{"formula": "ordered Ge0.5Si0.5P (010)", "sg": "Cm", "case": "slab thickness = 8.6 Å", "xc": "PBEsol", "surface energy [J/m2]": 0.98}
{"formula": "MnP-type PdGe", "sg": "Pnma", "case": "(010) surface, 3.6 Å film", "xc": "PET-OMAD-S (machine-learned potential)", "surface energy [J/m2]": 1.11}
{"formula": "HfTa2C3 (10-10)", "sg": "P-3m1", "case": "slab thickness = 11.1 Å", "xc": "MACE-MPA-0 (machine-learned potential)", "surface energy [J/m2]": 3.39}
{"formula": "TiSiO4 (001)", "sg": "P21", "case": "slab thickness = 4.8 Å", "xc": "PBEsol", "surface energy [J/m2]": 1.25}
{"formula": "Li2PtF6 (001)", "sg": "P42/mnm", "case": "slab thickness = 9.2 Å", "xc": "PBEsol", "surface energy [J/m2]": 0.32}
{"formula": "CoAg", "sg": "P-6m2", "case": "(11-20) surface, 8.0 Å film", "xc": "PBEsol", "surface energy [J/m2]": 1.18}
{"formula": "Zr2Au (100)", "sg": "I4/mmm", "case": "slab thickness = 9.9 Å", "xc": "r2SCAN", "surface energy [J/m2]": 1.89}
{"formula": "ZB GaAs (110)", "case": "slab thickness = 8.0 Å", "xc": "PBE+D3(BJ)", "remark": "doubtful: it includes the strain energy of another functional's geometry", "surface energy [J/m2]": 0.81, "experiment": "surface energy 0.76 J/m² ((110) face, fracture surface energy)"}